Task: estimate the Tersoff (force field) result for β-BeO (-1% biaxial strain in the (001) plane).
Answer: E(ε) − E(0) 3.026 meV/atom and average in-plane stress (σxx + σyy)/2 (tensile > 0) -6.200 GPa